DFT results

(Ca, O)-codoped zb-Al0.75Sc0.25N (Ca on 2.08% of cation sites, O on 2.08% of anion sites), stress-free, Al35Sc12CaN47O SQS supercell, one configuration; r²SCAN+rVV10; effective coordination number of N 3.8; mean bond length of N 1.937 Å; effective coordination number of O 3.2; mean bond length of O 1.922 Å